At the r2SCAN level, solute La atoms in CNb (Fm-3m) (element-rich limits at μi = μi(pure element) or where a vacancy formation energy reaches zero, other compounds neglected) (remark: this method missed its lab check; may not be converged with the cell's size; this route is in doubt) shows an equilibrium activation energy Q for diffusion via Nb vacancies in the Nb-rich limit, measured from its lowest-energy site of 6.89 eV and a Q (V_Nb mechanism, equilibrium, C-rich, from the most stable site) of 6.82 eV.